crystal; system; method; remark; result
free-standing (-111) slab of monoclinic (P21/c) HfO2 with 6 cation layers; clean surfaces, 2 La substituting for Hf and 1 O vacancy per 44 Å² cell, dopants in the central layers; LDA on r2SCAN+rVV10 geometries; not checked against measurements; "La dissolution energy from hexagonal-phase La2O3, with monoclinic HfO2 as by-product 0.920 eV per La; size of the change in the vacuum-level discontinuity caused by doping 0.32 eV"
a free-standing (-111) film of 6 cation layers cut from monoclinic (P21/c) Hf0.5Zr0.5O2; Hf and Zr in alternate planes, bare, doped with 1 La for Hf and 1 interstitial H per 44 Å² cell, dopants in the outermost cation layer; one-shot HSE06 on r2SCAN+rVV10 orbitals and geometries; not checked against measurements; energy of solution of hexagonal La2O3 with uptake of H2O and formation of monoclinic HfO2 -1.762 eV per La